DFT results

* hexagonal Ru-Mo-Cu compound RuMo5Cu2 [P-6m2, No. 187]: GGA-PBEsol density of states within about 0.2 eV of the Fermi energy 1.104 states/eV per atom
* orthorhombic Cr-Mo-Co compound Cr2MoCo5 [Cmmm, No. 65]: AM05 density of states within about 0.2 eV of the Fermi energy 1.224 states/eV per atom
* orthorhombic Ta-Ni compound TaNi [Pnma, No. 62]: BEEF-vdW density of states within about 0.2 eV of the Fermi energy 0.885 states/eV per atom
* FePtPdNi [P2/m]: GGA-PBEsol density of states within about 0.2 eV of the Fermi energy 0.995 states/eV per atom, mean Fermi velocity ⟨vF⟩ 3.017 10⁵ m/s, spin polarization around the Fermi energy -62.76 %, max. atomic spin moment ms 3.026 μ_B
* orthorhombic MnCo2B4 (manganese cobalt boride) [Immm, No. 71]: HSE density of states within about 0.2 eV of the Fermi energy 0.220 states/eV per atom, spin polarization around the Fermi energy -1.76 %, max. atomic spin moment ms 2.872 μ_B
* Sr4Zn3Si [Pmm2]: DFT-LDA density of states within about 0.2 eV of the Fermi energy 0.715 states/eV per atom
* rhombohedral CaScS2 (calcium scandium sulfide) [R-3m, No. 166]: SCAN density of states within about 0.2 eV of the Fermi energy 0.416 states/eV per atom, mean Fermi velocity ⟨vF⟩ 5.220 10⁵ m/s
* Ag9Cu [C2/m], +1% uniaxial strain along [001]: r²SCAN density of states within about 0.2 eV of the Fermi energy 0.239 states/eV per atom, strain energy 0.396 meV per atom, σ_uniaxial (tensile > 0) 0.694 GPa
* InCu2Sb [P4/mmm]: GGA-PBEsol density of states within about 0.2 eV of the Fermi energy 0.444 states/eV per atom, mean Fermi velocity ⟨vF⟩ 9.646 10⁵ m/s
* cubic Zr-Pd-Cu-Tl compound ZrPdCuTl [F-43m, No. 216], constrained to the ZrPdAuTl lattice: OFR2 density of states within about 0.2 eV of the Fermi energy 0.421 states/eV per atom, mean Fermi velocity ⟨vF⟩ 4.952 10⁵ m/s
* rhombohedral K2FeRuO6 (potassium iron ruthenium oxide) [R3m, No. 160], -1.5% axial strain in the [0001] direction: GGA-PBEsol density of states within about 0.2 eV of the Fermi energy 0.350 states/eV per atom, spin polarization around the Fermi energy -24.33 %, max. atomic spin moment ms 1.150 μ_B, strain energy 0.867 meV per atom, σ_uniaxial (tensile > 0) -1.017 GPa
* HfZrN2 [P-6m2], started as P-6m2: optB88-vdW density of states within about 0.2 eV of the Fermi energy 0.270 states/eV per atom